Calculated properties

Sc4Ru3Ir [I4/mmm, no. 139] by r2SCAN -> resistivity times mean free path along worst axis 8.72 ×10⁻¹⁶ Ω m²
3R-MoSe2 by r2SCAN+rVV10 -> hole mass (in the ab plane) 0.85 m_e, hole mass (along c) 1.1 m_e [observed: MoSe2 (phase not stated): hole mass 0.67 m_e (monolayer, spin-resolved, lighter of two spin-split valence bands)]
Ca2Ni12Cu5 [R-3m, no. 166] by r2SCAN -> formation energy -0.01 eV per atom
MnOs2O8 [P-1, no. 2] by r2SCAN+rVV10 -> volume 12.7 Å³ per atom
Ca2ZnRhO5 [Cmc2_1, no. 36] by r2SCAN -> volume 11.5 Å³ per atom
La2Rh4AsP3 [P-4m2] by r2SCAN -> mean Bader charge (La) 1.59 e, mean Bader charge (Rh) -0.39 e, mean Bader charge (As) -0.16 e, mean Bader charge (P) -0.48 e
CaNi4As2 [R-3m, no. 166] by r2SCAN -> interband ε2 (3 eV) 6.9, interband ε2 (5 eV) 7.2
Ba7Sr6 [Cm, no. 8] by r2SCAN -> calculated band gap 0.00 eV
Cu2GeTe2Se [Imm2, no. 44] by r2SCAN+rVV10 -> interband ε2 (0.5 eV) 20, interband ε2 (0.75 eV) 13, interband ε2 (1 eV) 12, interband ε2 (1.25 eV) 12, interband ε2 (1.5 eV) 8.8, interband ε2 (2 eV) 5.2
CsAgPtF6 [P312] by r2SCAN -> formation energy -1.90 eV per atom
C24H24Cl2CuN8O10 [P-1, no. 2] by r2SCAN with spin–orbit coupling -> orbital moments (spins along [−0.59 −0.69 1], Cu) 0.022 μB, orbital moments (spins along [−0.64 1 0.17], Cu) 0.025 μB
LaYSe3 [Pnma, no. 62] by r2SCAN+rVV10 -> mean electron effective mass 0.44 electron masses
Sr2PtGa10 [I4/mmm, no. 139] by r2SCAN -> nearest neighbours (Ga–Ga) 2.50 Å, nearest neighbours (Pt–Ga) 2.59 Å, nearest neighbours (Sr–Ga) 3.31 Å
CrSnSe2 [P1, no. 1] by r2SCAN -> volume 25.1 Å³ per atom
AcOsAl4Si2 [P4/mmm, no. 123] by r2SCAN -> interband ε2 (3 eV) 19, interband ε2 (5 eV) 9.4
MnHfO3 [R-3, no. 148] by r2SCAN+U -> sizes of spin moments (with spin-orbit coupling, Mn) 4.23 μB
FeCo6Ni5 [Immm, no. 71] by r2SCAN -> field gradient Vzz (Fe) -2.46 ×10²¹ V/m², field gradient's asymmetry (Fe) 0.56
CuGeIrS4 [Imma, no. 74] by r2SCAN -> electron mass (along a) 0.45 m_e, electron mass (along c) 0.46 m_e, electron mass (along b) 0.73 m_e
Ti2RuPd [P4/mmm, no. 123] by r2SCAN -> wavelength (dip in reflectance) 740 nm, reflectance (dip in reflectance) 44 %
SrCuIn2 [Cmcm, no. 63] by r2SCAN -> wavelength (dip in reflectance) 700 nm, reflectance (dip in reflectance) 52 %
Mg5Ag4Bi [P4/mmm] by r2SCAN -> reflectance (450 nm) 81 %, reflectance (550 nm) 83 %, reflectance (633 nm) 82 %, reflectance (650 nm) 81 %
C7H6BrN3O [P-1, no. 2] by r2SCAN+rVV10 -> electron mass (at 18° from [10−1]) 2.1 m_e, electron mass (at 32° from [101]) 4.3 m_e, electron mass (at 18° from [1−10]) 9.1 m_e
HfPd5Au6 [Immm] by r2SCAN -> calculated band gap 0.00 eV
TlAgNpCl6 [P-31c, no. 163] by r2SCAN+rVV10 -> volume 31.0 Å³ per atom